First-principles data

r²SCAN+rVV10 predicts that ZnGa3HfN5 (space group R3m, no. 160) (temperature: 300) has a lattice thermal conductivity in its best direction at 300 K by the Boltzmann equation in r2SCAN of 29.81 W/(m K), a mean lattice thermal conductivity with one isotope of each element at 300 K by the Boltzmann equation in r2SCAN of 25.76 W/(m K), a share of the heat-carrying phonons' scattering that is by four-phonon collisions at 300 K by the Boltzmann equation in r2SCAN of 8.3 %, a free path beyond which half of the heat is carried at 300 K by the Boltzmann equation in r2SCAN of 49.7 nm, a lattice thermal conductivity along a at 300 K by the Boltzmann equation in r2SCAN of 29.81 W/(m K) and a lattice thermal conductivity along b at 300 K by the Boltzmann equation in r2SCAN of 29.81 W/(m K).
r²SCAN gives HgNbO2 (space group P-6m2, no. 187) (remark: the magnetic order is undecided) a magnetic moment of 0.06 μB per atom.